Simulation summary

scalar-relativistic ωB97M-V predicts that an isolated system of one neutral rubidium atom and one neutral tungsten atom (lowest electronic state found, relative to the separate atoms) (remark: not checked against measurements; lacks spin-orbit coupling, which matters here) has an interaction energy (1.1 Å apart) of 147.0 eV, an interaction energy (1.2 Å apart) of 96.48 eV, an interaction energy (1.3 Å apart) of 64.12 eV, an interaction energy (1.4 Å apart) of 42.92 eV, an interaction energy (1.5 Å apart) of 28.87 eV and an interaction energy (1.6 Å apart) of 19.32 eV.
scalar-relativistic r²SCAN gives an isolated pair of neutral Li and Hf atoms (lowest electronic state found, relative to the separate atoms) (remark: not checked against measurements; lacks spin-orbit coupling, which matters here) an interaction energy (2.2 Å apart) of -0.087 eV and an interaction energy (2.4 Å apart) of -0.357 eV.
scalar-relativistic Hartree-Fock gives an isolated system of one neutral beryllium atom and one neutral indium atom (lowest electronic state found, relative to the separate atoms) (remark: not checked against measurements) an interaction energy (0.4 Å apart) of 796.1 eV, an interaction energy (0.45 Å apart) of 585.6 eV, an interaction energy (0.5 Å apart) of 444.2 eV, an interaction energy (0.6 Å apart) of 269.5 eV, an interaction energy (0.7 Å apart) of 163.2 eV and an interaction energy (0.8 Å apart) of 100.1 eV.
scalar-relativistic CCSD(T) gives an isolated system of one neutral aluminum atom and one neutral iodine atom (lowest electronic state found, relative to the separate atoms) (remark: not checked against measurements) an interaction energy (1.3 Å apart) of 39.65 eV, an interaction energy (1.4 Å apart) of 26.95 eV, an interaction energy (1.5 Å apart) of 17.67 eV, an interaction energy (1.6 Å apart) of 10.93 eV, an interaction energy (1.8 Å apart) of 2.662 eV and an interaction energy (2 Å apart) of -1.341 eV.